A pair made of calcium on the yttrium site and fluorine on the oxygen site (CaY–FO) in cubic yttrium(III) oxide (Ia-3, No. 206) (charge -1, spin 1/2, on the Y site with 6 O at a mean 2.28 Å, about C1 symmetry, nucleus: Y with 6 O at 2.27 to 2.34 Å, 3.83 Å from the atom with the most spin) was studied in HSE06 (remark: hardly checked against measurements for such a metal; the orbital term is left out, and may be large; the isotropic part lacks core polarization), where its ⁸⁹Y isotropic hyperfine coupling constant equals -25.5 MHz and its ⁸⁹Y dipolar hyperfine coupling constant T (A∥ = A_iso + 2T) equals -1.37 MHz.